{"formula": "As2 Rb2 Sn1", "sg": "Ibam, #72", "xc": "r²SCAN+rVV10", "Rb-projected mean phonon frequency [cm-1]": 65, "Sn-projected mean phonon frequency [cm-1]": 136, "As-projected mean phonon frequency [cm-1]": 128}